Simulation summary

An interstitial yttrium atom (Y_{i}) in Si (total spin moment of 1 μB in the +2 charge state and 2 μB in the +1 charge state) was studied in HISS (remark: the spin is unsure; such barriers missed their lab check, and real ones can be far lower), where its Eb (Marcus), electron capture, q = +2 equals 0.93 eV and its non-radiative hole-capture barrier by Marcus theory, starting from charge state +1 equals 2.21 eV.

Within TASK on r2SCAN geometries, heavily doped Si (Fd-3m) with Ga substituting for 1.85% of the host atoms (9.2×10²⁰ cm⁻³) (periodically repeated neutral dopants, lattice constants fixed at the undoped r2SCAN values, no SOC) (remark: not checked against measurements) is found to have a ΔE_VBM (doped minus undoped, host cores aligned) of 0.183 eV, a spectral weight retained by the valence band edge of 91 %, a Ga character of the VBM of 7.6 %, a conduction-band shift ΔEc relative to the undoped crystal, aligned at the host cores of 0.074 eV, a retained spectral weight at the conduction band minimum (CBM) of 99 % and a Ga contribution to the conduction band minimum of 1.6 %.

Within r2SCAN-D4/SMD//B3LYP-D4, water-induced Ga–P bond scission in aqueous Ga(OH)2(H2O)-PH2 (a molecular model of GaP) (hydrolyzed in pure water, 4 more waters included explicitly) (remark: this method missed its lab check; the metal has fewer neighbors than in many solids, so may react far more easily than its film; the metal may hold too few waters; ωB97M-V's barriers on metals are below measured ones) is found to have an overall free-energy barrier ΔG‡ (25 °C, largest climb from the reactants or any earlier minimum) of 59.1 kJ mol⁻¹ and a common logarithm of the transition-state theory (TST) rate per bond per second in pure water at 25 °C of 2.4.

Within RPBE, substitutional gold (Au_{Ta}) in bcc Ta (remark: the same calculation in PBEsol missed its lab check) is found to have a trace of the relaxation volume tensor of -1.5 Å^3, a biaxial strain coefficient of the formation energy, (110) plane, tensile strain positive of 18 meV/% and a strain derivative of the defect formation energy under uniaxial tension along [100] of 4 meV/%.

A Ga atom (bonded to 4 O; 3.84 Å from the defect) at an O vacancy holding one H (charge -1; as H on metal; the missing O was bonded to 3 Ga; nearest metals Ga at 1.8 Å, Ga at 1.9 Å, Ga at 2.4 Å, Ga at 3.3 Å and Ga at 3.6 Å) in am-Ga2O3 was studied in r2SCAN (remark: not checked against measurements; a learned potential made the glass; metals trap two of the electrons, and in HSE06 such forms are almost never as stable as charge +1; without the cell's charged background, about 0.2 eV higher per unit of positive charge; with the core hole its sign may differ), where its Ga 1s binding energy shift in the initial-state approximation, relative to the Ga mean in the pristine film equals -0.19 eV and its initial-state gallium 1s core-electron binding energy minus that of the same atom without the defect equals -0.40 eV.

The reaction O-Sn(NMe2)3* + H → O-Sn(NMe2)2* + HNMe2 (ligand's removal by a hydrogen atom; following O-H* + Sn(NMe2)4 → O-Sn(NMe2)3* + HNMe2; the grafted Sn is bonded to one O of the surface) on low-cristobalite SiO2(101) with 4.9 single silanol groups per square nanometre (slab model with a 1.63 nm² lateral cell) was studied in HSE06-D3(BJ)//r2SCAN+rVV10 with a ωB97M-V cluster correction (remark: not checked against measurements), where its energy of reaction between isolated reactants and isolated products equals -1.58 eV, its energy change from separated reactants to products still adsorbed on the surface equals -2.48 eV and its energy required to desorb the gaseous product equals 0.90 eV.

a vacancy of oxygen at the 180-degree domain wall on (010) in polar orthorhombic (Pca21) Hf0.5Zr0.5O2 (Pbca-like wall with tetragonal mode reversed and polar layers in registry, layered cation order along c, q = +1, defect at (0.25, 0.25, 0.25) in the nonpolar parent cell, 4-fold coordinated O site, one defect per 53 Å² of wall, wall motion with O passing through the cation plane) was studied in r2SCAN+rVV10 (remark: not checked against measurements; uncorrected for its images' field, which can attract the wall), where its energy barrier for the DW to step through the point defect, easy direction of motion equals 0.937 eV, its energy barrier for the domain wall to step through the defect in the harder direction equals 0.964 eV, its overall DW propagation barrier across the defect site (easier direction) equals 0.982 eV and its overall energy barrier for the domain wall to pass the defect, harder direction equals 0.987 eV.

heavily doped Si (Fd-3m) with B substituting for 1.85% of the host atoms (9.2×10²⁰ cm⁻³) (periodically repeated neutral dopants, lattice constants fixed at the undoped r2SCAN values, no SOC) was studied in r2SCAN (remark: not checked against measurements), where its free-hole density normalized to the dopant density (p/N_dop) equals 1.

Within transition-state theory on r2SCAN+rVV10, the reaction Hf(NMe2)4 → Hf(NMe2)3* + NMe2* (Hf(NMe2)4 = tetrakis(dimethylamido)hafnium) at a full inhibitor layer of acetylacetone (enol) (bound by Hacac → C5H7O2* + ½ H2; 2.5 per nm²) on clean (0001) surface of ruthenium (10 Pa gas pressure, 1.57 nm² cell) (remark: not checked against measurements; from a constrained structure, not a true saddle; the inhibitors move aside, over an unknown barrier; with estimated vibrations) is found to have a log10 of the frequency factor for reaction of the adsorbed molecule in s⁻¹ at 250 °C of 8.6 and a log10(k/s⁻¹) from the adsorbed state at 250 °C of -5.3.

Within r2SCAN+rVV10, the reaction Si-N + HF → Si-F + H-N of one molecule with one Si-N bond in amorphous SiBCN containing 8 atomic percent hydrogen (modeled as Si28B24N54C8H10) (single site selected for low ETS, d(Si–N) = 1.86 Å, attacked Si bonded to 3 N + 1 C, leaving N to 3 Si, ∠Si–N–Si = 107° and 119° from this bond) (remark: the glass is a bond-switching model; this glass's gap and easiest reactions may be those of defects; the attacked bond doesn't fully break) is found to have a ZPE(TS) − ZPE(free gas) − ZPE(empty glass) of -0.02 eV and a ZPE correction to the reaction energy (from the gas-phase molecule and pristine glass) of 0.13 eV.

the O-site N dopant in a-InGaZnO4 (Fermi level at Ec, reference states 1/2 N2 and 1/2 O2, first shell of the O site before defect formation: Ga 1.90 Å, Zn 2.13 Å, In 2.18 Å, In 2.25 Å) was studied in HSE06 (relaxed in HSE06) (remark: a learned potential made the glass; not checked against measurements, and a related check on crystals missed; one site in one model), where its formation energy in charge state +1 equals 5.77 eV, its formation energy in charge state 0 equals 4.81 eV and its formation energy in charge state -1 equals 3.77 eV.

The reaction S(surface) + HCl(g) + 1/2 H2(g) → Cl(surface) + H2S(g) on MoS2 monolayer with Cl on 5.7 S sites per nm² (periodic surface cell, 1.40 nm² in area) was studied in RPBE//r2SCAN+rVV10 (remark: not checked against measurements; a rebuilt layer, which a real surface needn't reach), where its average ΔE of reaction over the coverage range from zero to the present coverage equals 1.67 eV and its ΔEr averaged over the coverage interval starting at 2.9 nm⁻² and ending at this coverage equals 1.59 eV.

Within ωB97M-V//ωB97X-D3(BJ), the gas-phase fragmentation of PBr⁺ to Br⁺ and neutral P (remark: not checked against measurements) is found to have an energy of dissociation at 0 K of 5.60 eV.

the gas-phase dissociative electron attachment e⁻ + Hf(NMe2)2(NEtMe) → Hf(NMe2)2⁻ + NEtMe was studied in PBE0-D3(BJ)//ωB97X-D3(BJ) (remark: not checked against measurements), where its thermochemical threshold at 0 K equals 3.64 eV.

Within rev-vdW-DF2//r2SCAN+rVV10, the reaction O-H* + MoCl5 → O-MoCl4* + HCl at a full inhibitor layer of acetylacetone (enol) (bound by Hacac + OH* → C5H7O2* + H2O; 3.6 per nm²) on amorphous Al2O3 surface with an OH density of 7.2 nm⁻² (1.11 nm² of surface per supercell) (remark: not checked against measurements; a surface atom is drawn up, over an unknown barrier; an unconfirmed saddle; one patch of a glass that a learned potential made; the slab has a lower form) is found to have a transition-state energy referenced to the reactants at infinite separation of 1.13 eV and an inhibitor-induced shift in transition-state energy (inhibited minus uninhibited surface, each at its best site) of 2.14 eV.

the gas-phase dissociative electron attachment e⁻ + Si(O)MeF → Si(O)Me⁻ + F was studied in B2GP-PLYP-D3(BJ)//ωB97X-D3(BJ) (remark: not checked against measurements), where its thermochemical threshold at 0 K equals 4.57 eV.

SiF2 adsorbed on Ni-terminated δ-Ni2Si(100) (axes b < a < c) was studied in rev-vdW-DF2, where its smallest bond length between Si of the adsorbate and Ni of the surface equals 2.28 Å, its minimum Si-Si bond length between adsorbate and surface equals 2.79 Å and its longest intra-adsorbate F-Si bond length equals 1.62 Å.

SiCl4 adsorbed on hydroxylated MgO(111), with 13.1 bridging OH per nm² (associative (non-dissociative) adsorption at 1.09 nm⁻²) was studied in rev-vdW-DF2//r2SCAN+rVV10 (remark: not checked against measurements; a bond of the surface opens), where its adsorption energy (negative if bound) equals -0.68 eV.

Within LAK on r2SCAN geometries, an O atom (bonded to 3 In and 1 Ga at 2.08 to 2.25 Å) in amorphous InGaZnO_x (In/Ga/Zn molar ratio 2/1/2) (defect-free, melt-quenched sample 2) (remark: such values missed their lab check; a learned potential made the glass) is found to have a ¹⁷O NMR quadrupolar coupling parameter C_Q of 2.51 MHz.

Co_3/θ-TaN(0001) with 1 ML NH occupying the next N sites (lowest-energy structure lying parallel to the surface) was studied in PBEsol (remark: an idealized termination), where its shortest Co-Co distance in the cluster equals 2.36 Å, its shortest bond length to surface N equals 1.87 Å, its qB(cluster) equals 0.91 e, its net Hirshfeld spin moment of the cluster equals 1.2 μ_B and its metal–support adhesion energy of the whole cluster, with the free cluster held in its adsorbed shape (positive if bound) equals 7.49 eV.

the reaction MoBr(CO)3(g) + e⁻ → MoBr(CO)2⁺(g) + CO(g) + 2e⁻ was studied in B2GP-PLYP-D3(BJ)//ωB97X-D3(BJ) (remark: not checked against measurements; a ground state's spin is unsure), where its thermochemical threshold at 0 K equals 9.91 eV.

Within ωB97M-V without VV10//ωB97X-D3(BJ), gaseous HfCl (name: hafnium monochloride) (remark: not checked against measurements) is found to have an average static electronic dipole polarizability of 14.1 Å^3.

Within r2SCAN with HSE06 band edges, an interstitial silicon atom (Si_{i}) in m-HfO2 (using elemental reference phases for the atomic chemical potentials) (remark: a lower state may be missing; an unsure finite-size correction; not checked against measurements) is found to have a defect formation energy E^f for a mid-gap Fermi level of 1.40 eV and a lowest-formation-energy charge state at midgap of 4 e.

H_i defect in amorphous In-Zn oxide, cation ratio In:Zn = 1:3 (number of atoms: 153, sample index: 3, Fermi level: CBM, reference: ½H2) was studied in HSE06 (remark: a learned potential made the glass; not checked against measurements; the trap may ionise in a larger cell), where its minimum formation energy across sites in the -1 charge state (O–H configuration with two electrons trapped nearby) equals 0.83 eV.